Computed values

According to LAK, N substituting for O (next to 4 Al) in Al4SiO8 (C2/m) (6.25% N) has a total spin moment per cell of 1 μ_B and a largest on-site spin moment of 0.534 μ_B.

According to DFT-PBEsol, a neutral Li interstitial in MnZnAl4Te8 (P1) (28-atom cell) has a total spin moment per cell of 9 μ_B and a largest on-site spin moment of 3.854 μ_B.

According to DFT-PBE, a neutral Zn vacancy in LiZnNbO4 (P4122) (28-atom cell) has a total spin moment per cell of 1.999 μ_B and a largest on-site spin moment of 0.295 μ_B.

At the optB88-vdW level, a Zn-for-Li substitution (ZnLi) in LiNbO3-type lithium tantalate (sublattice concentration 1/8) (remark: doubtful) shows a total spin moment per cell of 0.035 μ_B and a largest on-site spin moment of 0.007 μ_B.

At the DFT-PBEsol level, Li substituting for Mg in MgCr2O4 (I41/amd) (1 in 4) (remark: doubtful) shows a total spin moment per cell of 0.000 μ_B and a largest on-site spin moment of 2.624 μ_B.

According to DFT (r2SCAN), a neutral Zn antisite on the In site (ZnIn) in cubic spinel zinc indate (28 atoms/cell) has a total spin moment per cell of 1 μ_B and a largest on-site spin moment of 0.122 μ_B.

At the DFT-PBEsol level, a neutral Si vacancy defect (VSi) (site 2 of 2) in GeSi3O8 (Cmmm, no. 65) (24 atoms/cell) (remark: doubtful: the moment doesn't fit the electron count, so bands are partly filled on this k-mesh) shows a total spin moment per cell of 3.031 μ_B and a largest on-site spin moment of 0.494 μ_B.

According to hybrid DFT (HSE06), a Zr-for-Y substitution (ZrY) (site 1 of 3) in lanthanum yttrium oxide LaY3O6 (P3m1, no. 156) (sublattice concentration 1/12) (remark: doubtful) has a total spin moment per cell of 1 μ_B.

At the DFT (LDA) level, a Te-for-Cl substitution (TeCl) in α-beryllium chloride (25% Te-doped) shows a total spin moment per cell of 1 μ_B and a largest on-site spin moment of 0.371 μ_B.

At the DFT-PBEsol level, a neutral C vacancy (site 2 of 4) in SnSi3C4 (P3m1) (32-atom cell) (remark: doubtful: the moment doesn't fit the electron count, so bands are partly filled on this k-mesh) shows a total spin moment per cell of 0.565 μ_B and a largest on-site spin moment of 0.107 μ_B.

At the DFT (LDA) level, a neutral Pb antisite on the S site (PbS) (4-fold site) in lead zinc sulfide PbZnS2 (P63mc, no. 186) (32 atoms/cell) shows a total spin moment per cell of 0.000 μ_B and a largest on-site spin moment of 0.000 μ_B.

At the PBEsol+D3(BJ) level, a S-for-Cl substitution (SCl) in RbCl (rubidium chloride) (Cmmm, no. 65) (doped at 1 in 16, biaxially strained by -1.2% in the (110) plane) shows a total spin moment per cell of 1 μ_B and a largest on-site spin moment of 0.848 μ_B.

At the TPSS level, a Ba-for-Rb substitution (BaRb) in cubic perovskite rubidium magnesium hydride (sublattice concentration 1/8) (remark: doubtful) shows a total spin moment per cell of 0.167 μ_B and a largest on-site spin moment of 0.005 μ_B.

At the DFT-PBE level, a Sb-for-Mn substitution (SbMn) in magnesium manganese telluride Mg3MnTe4 (P-4m2, no. 115) (sublattice concentration 1/4) shows a total spin moment per cell of 3.997 μ_B and a largest on-site spin moment of 4.184 μ_B.

According to DFT-PBEsol, Al substituting for Si in B20 CoSi (P213) (1 in 16) (remark: doubtful) has a total spin moment per cell of 0.210 μ_B and a largest on-site spin moment of 0.018 μ_B.

According to DFT-PBE, a neutral Al vacancy defect (VAl) (site 2 of 2) in indium aluminum phosphide In3Al2P5 (Cm, no. 8) (30 atoms/cell) (remark: doubtful: the moment doesn't fit the electron count, so bands are partly filled on this k-mesh) has a total spin moment per cell of 1.296 μ_B and a largest on-site spin moment of 0.185 μ_B.

At the MS2 level, a neutral C vacancy defect (VC) in potassium palladium carbide K2PdC2 (P-3m1, no. 164) (30 atoms/cell) shows a total spin moment per cell of 2 μ_B and a largest on-site spin moment of 0.436 μ_B.

At the MS2 level, a neutral Al vacancy in GaAl4P5 (I-4) (30-atom cell) shows a total spin moment per cell of 3 μ_B and a largest on-site spin moment of 0.231 μ_B.

At the PBE+D3(BJ) level, a neutral Ga vacancy defect (VGa) (site 1 of 2) in indium gallium aluminum phosphide In2Ga2AlP5 (Cm, no. 8) (30 atoms/cell) (remark: doubtful: the moment doesn't fit the electron count, so bands are partly filled on this k-mesh) shows a total spin moment per cell of 1.177 μ_B and a largest on-site spin moment of 0.301 μ_B.

According to DFT-PBEsol, a Ge-for-P substitution (Ge_P) in VPO5 (vanadyl phosphate) (C2/m, no. 12) (sublattice concentration 1/4) (remark: doubtful: the moment doesn't fit the electron count, so bands are partly filled on this k-mesh) has a total spin moment per cell of 0.536 μ_B and a largest on-site spin moment of 0.061 μ_B.

According to DFT-PBE, a neutral Ti vacancy defect (VTi) in BaTiO3 (barium titanate) (Pm, no. 6) (30 atoms/cell) (remark: doubtful) has a total spin moment per cell of 4 μ_B.

At the DFT (LDA) level, a Bi-for-Se substitution (BiSe) in defect chalcopyrite mercury gallium selenide (5% Bi-doped) shows a total spin moment per cell of 0.978 μ_B and a largest on-site spin moment of 0.495 μ_B.

At the DFT (r2SCAN) level, neutral F in an interstitial position (F_i) in Ga3AsN2 (Cmc21, no. 36) (36 atoms/cell) shows a total spin moment per cell of 1 μ_B and a largest on-site spin moment of 0.244 μ_B.

According to PBE0, a neutral Cd-on-Te antisite (next to 1 Cd and 3 Hg) in CdHgTe2 (P3m1) (36-atom cell) (remark: doubtful) has a total spin moment per cell of 0.000 μ_B.